Computed values

an extra Pd atom in hydrogenated amorphous silicon nitride (SiN:H) with 20% H, charge 0, mean over cells
functional: r2SCAN meta-GGA
remark: the glass is a bond-switching model; the guest binds to a flaw of the glass in some cells
Bader charge on the palladium (Pd) atom before migration: -0.25 e
total magnetic moment in the initial state of migration: 0.0 μ_B
distance from Pd to its nearest atom at the start of migration: 1.76 Å
host strain energy at the start of the migration path: 2.15 eV

hafnium nitride (HfN) in Fm-3m, diffusion of interstitial Pd
functional: r2SCAN meta-GGA
Bader charge on Pd in the most stable configuration: -1.34 e
Pd magnetic moment in the lowest-energy configuration: 0 μ_B
defect relaxation volume in the ground state: 26.3 Å3
shortest Pd–N interatomic distance in the most stable configuration: 2.00 Å
shortest Pd–Hf interatomic distance in the most stable configuration: 2.41 Å